{"compound": "GaInS3", "space_group": "P61", "system": "chlorine replacing sulfur (site 2 of 3), site fraction 1/18", "method": "HSE06 hybrid DFT", "lattice constant a [Å]": 6.845, "lattice constant c [Å]": 18.35, "mean distance from the doped site to its 3 nearest neighbours [Å]": 2.808, "change in volume per atom [%]": 2.061}